hexagonal Ni₃Ga₂Ge (space group #191) was studied in r2SCAN, where its electrical resistivity due to phonon scattering at room temperature along the least resistive direction equals 4.90 μΩ·cm, its ratio of the largest to the smallest principal resistivity equals 4.42, its r2SCAN electron-phonon resistivity at 77 K in the Ziman approximation equals 1.52 μΩ·cm, its temperature coefficient of the phonon-limited resistivity at room temperature in r2SCAN equals 0.37 % per K, its Drude relaxation time at room temperature (r2SCAN) equals 16.0 fs and its ħω_p (r²SCAN) equals 5.50 eV.